DFT results

| crystal | symmetry | case | theory | remark | result |
|---|---|---|---|---|---|
| PbVO3 | No. 62 | lattice fixed to that of CaVO3 | PBEsol | doubtful | density of states within about 0.4 eV of the Fermi level 0.348 states/eV per atom |
| Mn3Sn2Se2 | No. 166 | ferromagnetic | WC | - | density of states within about 0.4 eV of the Fermi level 0.553 states/eV per atom; spin polarisation near the Fermi level -12.14 %; largest spin moment on one atom 1.985 μB |
| Ni2TeSe3 | Pm | - | rev-vdW-DF2 | - | density of states within about 0.4 eV of the Fermi level 0.524 states/eV per atom |
| MnFe5CoGe | No. 10 | ε_biax = +3% in the (100) plane | PBEsol | doubtful: the average over energy may be far from the value at the Fermi level itself, and can even change the other way | density of states within about 0.4 eV of the Fermi level 0.984 states/eV per atom |
| RuIr3O8 | No. 71 | - | PBEsol | - | density of states within about 0.4 eV of the Fermi level 0.468 states/eV per atom |
| Pd3TaTeSe7 | No. 6 | - | r2SCAN+D3(BJ) | - | density of states within about 0.4 eV of the Fermi level 0.369 states/eV per atom |
| HfZr3Mo2Si4 | No. 71 | - | HSE06 | - | density of states within about 0.4 eV of the Fermi level 0.274 states/eV per atom |
| FeRh2S4 | No. 2 | +2% [001] uniaxial strain | LDA | - | density of states within about 0.4 eV of the Fermi level 0.580 states/eV per atom; largest spin moment on one atom 0.981 μB |
| Co8BC3 | No. 12 | ferromagnetic | PBEsol | - | density of states within about 0.4 eV of the Fermi level 1.093 states/eV per atom; spin polarisation near the Fermi level -7.26 %; largest spin moment on one atom 0.091 μB |
| Ti2NbNi3Cu3Al3 | No. 44 | - | r2SCAN | - | density of states within about 0.4 eV of the Fermi level 0.353 states/eV per atom |
| Mo4Ru6CoNi | No. 8 | -0.75% [001] uniaxial strain | HISS | - | density of states within about 0.4 eV of the Fermi level 0.677 states/eV per atom |
| ZrMo6P4 | P-6m2 | - | PBEsol | - | density of states within about 0.4 eV of the Fermi level 0.688 states/eV per atom |
| FeRu5Sn6 | No. 12 | - | r2SCAN | - | density of states within about 0.4 eV of the Fermi level 0.599 states/eV per atom; spin polarisation near the Fermi level -29.93 %; shear modulus (Hill average) 62.81 GPa; Young's modulus (Hill average) 164.6 GPa; largest spin moment on one atom 2.997 μB; Poisson's ratio (Hill average) 0.310 |
| As2PTe3 | P-3m1 | - | rev-vdW-DF2 | - | density of states within about 0.4 eV of the Fermi level 0.224 states/eV per atom |
| Sc8BiSbTe6 | Fmm2 | -1% uniaxial strain along [010] | r2SCAN | - | density of states within about 0.4 eV of the Fermi level 0.586 states/eV per atom; energy relative to the unstrained cell 0.509 meV/atom; uniaxial stress, positive in tension -0.750 GPa |
| Ta2Re2Se5Te3 | No. 156 | - | rev-vdW-DF2 | - | density of states within about 0.4 eV of the Fermi level 0.750 states/eV per atom; spin polarisation near the Fermi level 3.31 %; largest spin moment on one atom 0.307 μB |
| ReTe2 | P-6m2 | - | r2SCAN-L | - | density of states within about 0.4 eV of the Fermi level 0.723 states/eV per atom |
| MoCo2Pt | No. 139 | at a pressure of 2.5 GPa | PBEsol | - | density of states within about 0.4 eV of the Fermi level 1.183 states/eV per atom; largest spin moment on one atom 0.862 μB |
| MgCu2O3 | Pmmn | +6.75% shear strain between [001] and [010] | MGGAC | - | density of states within about 0.4 eV of the Fermi level 0.356 states/eV per atom |
| Pd9Ni2Au | P4/mmm | at 12 GPa | PBEsol | - | density of states within about 0.4 eV of the Fermi level 1.439 states/eV per atom; spin polarisation near the Fermi level -29.81 %; largest spin moment on one atom 0.784 μB; magnetocrystalline anisotropy (positive for an easy axis) 0.000 meV/atom; magnetocrystalline anisotropy per volume (positive for an easy axis) 0.005 MJ/m³; orbital moment of the most magnetic element 0.094 μB |
| HfZrPt12In2 | I4/mmm | - | r2SCAN | - | density of states within about 0.4 eV of the Fermi level 0.466 states/eV per atom |
| Nb2VPt | No. 131 | non-spin-polarized | LDA | - | density of states within about 0.4 eV of the Fermi level 1.179 states/eV per atom |
| La5Nb2O12 | No. 12 | +0.75% [100] uniaxial strain | r2SCAN | - | density of states within about 0.4 eV of the Fermi level 0.106 states/eV per atom; energy relative to the unstrained cell 0.408 meV/atom; uniaxial stress, positive in tension 1.248 GPa |
| Ni12AlSi3 | P4/mmm | +4.5% uniaxial strain along [001] | TM | - | density of states within about 0.4 eV of the Fermi level 0.794 states/eV per atom |
| Y5HfN6 | No. 12 | at a pressure of 5 GPa | AM05 | - | density of states within about 0.4 eV of the Fermi level 0.120 states/eV per atom |
| Be8HfTa3 | No. 69 | - | LDA | - | density of states within about 0.4 eV of the Fermi level 0.366 states/eV per atom |
| PdTeSe | No. 164 | - | r2SCAN | - | density of states within about 0.4 eV of the Fermi level 0.430 states/eV per atom |
| Hf3Co4Ge4 | No. 71 | - | optB86b-vdW | - | density of states within about 0.4 eV of the Fermi level 0.689 states/eV per atom |
| PtCo5Al6 | Cmmm | - | PBEsol | - | density of states within about 0.4 eV of the Fermi level 0.503 states/eV per atom; spin polarisation near the Fermi level 20.10 %; largest spin moment on one atom 0.316 μB |
| CoPd4Ni8 | No. 12 | - | optPBE-vdW | - | density of states within about 0.4 eV of the Fermi level 1.415 states/eV per atom; spin polarisation near the Fermi level -62.57 %; largest spin moment on one atom 1.832 μB |
| In8Ge3 | No. 12 | - | r2SCAN | doubtful: the k-mesh, or the interpolation on it, may be too coarse | density of states within about 0.4 eV of the Fermi level 0.417 states/eV per atom |
| CrPt9Ag2 | No. 123 | ferromagnetic | LDA (VWN) | - | density of states within about 0.4 eV of the Fermi level 1.062 states/eV per atom; spin polarisation near the Fermi level 17.48 %; largest spin moment on one atom 2.188 μB |